Computed values

DFT (r2SCAN) run on Si-terminated fluorite NiSi2(111) with an ordered adlayer of one O atom per primitive surface cell, termination whose next layer down is (Ni) at a depth of 0.78 Å, minimal surface unit cell (remark: the layer's order was imposed) finished: d_Ni-O (mean, added atom–substrate bonds) = 2.05 Å, d_Si-O (mean, added atom–substrate bonds) = 1.59 Å